At the r2SCAN with HSE06 band edges level, a cobalt atom occupying a copper lattice site (CoCu) in orthorhombic AgCuS (space group Pnma) (in the growth that favours it most) shows a formation energy with Fermi level at valence band top (charge +1) of 0.76 eV, a formation energy with Fermi level at valence band top (charge 0) of 1.18 eV, a formation energy with Fermi level at valence band top (charge -1) of 2.54 eV and a formation energy with Fermi level at valence band top (charge -2) of 4.49 eV.
At the r2SCAN level, a trigonal Ba2MgIn6(10-11) slab (space group P-3m1) (a half-occupied layer of Mg termination above 2 In) shows an outer atoms move out from slab middle (Mg) of -0.54 Å.
At the HSE06 level, a cubic KH(110) slab (space group Fm-3m) (KH termination above KH, from the bulk band edges) shows an ionization potential of 4.62 eV.
According to r2SCAN, a hexagonal Sr2Zn2Sb2O(0001) slab (space group P63/mmc) (SrO termination above Zn, from the bulk band edges) has an electron affinity of 1.08 eV.
At the r2SCAN+rVV10 level, a monoclinic C14H16Ag2F6N6O8S2(001) slab (space group C2/m) (O termination above 2 H, from the bulk band edges) shows an electron affinity of 4.12 eV.
According to r2SCAN, a tetragonal CaNiZnSi2(001) slab (space group I-4m2) (a half-occupied layer of Ca termination above Si) has a surface energy of 1.55 J/m².
At the DD-RSH-CAM level, a copper monovacancy (VCu) in tetragonal AgCuAl2S4 (space group I-42m) shows a transition level above valence band (0/-1) of 0.25 eV and a transition level below conduction band (0/-1) of 3.04 eV.
According to r2SCAN, an orthorhombic Sr3CaCu4O8(001) slab (space group Pmmm) (SrO termination above CuO and CaO) has a work function of 2.54 eV.